[r²SCAN+rVV10] KHTeO3 (space group #14): ΔEf = -1.37 eV atom⁻¹
[DFT (r2SCAN)] Ta3O2 (space group #123): crystallographic density Dx = 13.21 g/cm^3, decomposition energy ΔEd (compound minus competing phases) = 268 meV per atom, E_coh per atom = 7.39 eV atom⁻¹, density of states at the Fermi energy = 0.52 per eV per atom